DFT results

zircon TbVO4 was studied in r²SCAN, where its density equals 5.64 g/cm³ and its energy above competing phases equals -210 meV/atom.